Computed values

Task: estimate the HSE06+D3(BJ) result for a 2D sheet of MoReS3Se (P2/m, No. 10) (3-layer).
Answer: density of states within about 0.2 eV of the Fermi level 0.393 states/eV per atom

Q: What does PBEsol give for uranium(IV) silicate (I4_1/a, No. 88) (remark: doubtful)?
A: The density of states within about 0.4 eV of the Fermi level is 0.875 states/eV per atom and the spin polarisation near the Fermi level is 99.12 %.

Task: estimate the PBEsol result for Cs2Rb2TeSe (Imma).
Answer: bulk modulus 13 GPa

Task: estimate the MS0 result for MgV4O10 (Amm2, No. 38).
Answer: density of states within about 0.4 eV of the Fermi level 0.175 states/eV per atom, spin polarisation near the Fermi level 74.19 % and largest spin moment on one atom 0.964 μB

Task: estimate the LAK result for an arsenic atom occupying a selenium lattice site (10-fold site) in Sr2Bi2O2Se3 (C2/m, No. 12) (on 1 of 9 sublattice sites).
Answer: theoretical widest gap near the Fermi level 1.504 eV and theoretical gap between filled and empty levels 0.000 eV

Q: What does rev-vdW-DF2 give for a sheet of Pb2ZnO2Cl2 (C2/m) (2 layers)?
A: The electron affinity is 3.11 eV.

Task: estimate the r²SCAN result for the (11-20) facet of PtAgBi6 (R-3, No. 148) (film 7.0 angstroms in thickness).
Answer: density of states within about 0.2 eV of the Fermi level 0.215 states/eV per atom

Q: What does r²SCAN give for Y6RuGa2 (P-62m, No. 189)?
A: The lattice constant a is 7.823 Å, the lattice constant c is 4.358 Å, the density is 5.564 g/cm³, the mean distance to the nearest neighbour is 3.034 Å and the shortest distance between two atoms is 2.922 Å.

Q: What does r2SCAN+rVV10 give for an iron atom occupying a platinum lattice site in RhPtSi (F-43m, No. 216) (on 1 of 8 sublattice sites)?
A: The density of states within about 0.4 eV of the Fermi level is 0.337 states/eV per atom, the spin polarisation near the Fermi level is -17.15 %, the net spin moment of the cell is 3.362 μB and the largest spin moment on one atom is 3.032 μB.

Task: estimate the PBEsol result for MgZnSiO4 (Imma, No. 74).
Answer: formation energy -2.38 eV per atom

Q: What does r²SCAN give for TiWB2 (Pmc2_1, No. 26)?
A: The lattice constant a is 3.079 Å, the lattice constant b is 4.504 Å, the lattice constant c is 5.915 Å, the density is 10.26 g/cm³, the mean distance to the nearest neighbour is 2.081 Å and the shortest distance between two atoms is 1.846 Å.

Q: What does PBEsol give for the (0001) surface of MnNi3 (R-3m) (16.2 Å film)?
A: The density of states within about 0.2 eV of the Fermi level is 1.316 states/eV per atom, the spin polarisation near the Fermi level is -4.46 % and the largest spin moment on one atom is 3.403 μB.